Simulation summary

r²SCAN predicts that Na2LiP (space group P63/mmc) has a ground-state exciton binding energy including lattice screening of 0.0230 eV, a phonon-screened radius of the lowest exciton of 27.9 Å, a phonon-screening-induced relative reduction in Eb of the lowest exciton of 60 % and a 90th-percentile phonon energy weighted by contribution to ionic screening of 48 meV.